First-principles data

[transition-state theory on HSE06-D3(BJ)//r2SCAN+rVV10 with a CCSD(T) cluster correction] otherwise H-saturated Si(110), reaction AsH3(g) → AsH2* + H* (dissociative adsorption) at two bonded surface atoms (bare Si and bare Si), cell cross-section 1.25 nm² parallel to the surface (remark: r2SCAN+rVV10 missed its lab check on barriers): log10 of the surface reaction rate constant in s⁻¹, starting from the adsorbed state, at 800 °C = 10.4, log10 of the surface reaction rate constant in s⁻¹, starting from the adsorbed state, at 1000 °C = 10.9
[transition-state theory on rev-vdW-DF2//r2SCAN+rVV10] hydroxylated (101) surface of α-cristobalite SiO2, 4.9 OH nm⁻², all single silanols, reaction O-Hf(MeCp)2(OMe)* + H2S → O-Hf(MeCp)2(SH)* + MeOH (co-reactant's ligand exchange; following O-H* + Hf(MeCp)2Me(OMe) → O-Hf(MeCp)2(OMe)* + CH4; the grafted Hf is bonded to one O of the surface), cell cross-section 1.63 nm² parallel to the surface (remark: r2SCAN+rVV10 missed its lab check on barriers; a higher saddle may lie on the way): log10 of the surface reaction rate constant in s⁻¹, starting from the adsorbed state, at 300 °C = 3.3, log10 of the surface reaction rate constant in s⁻¹, starting from the adsorbed state, at 400 °C = 4.6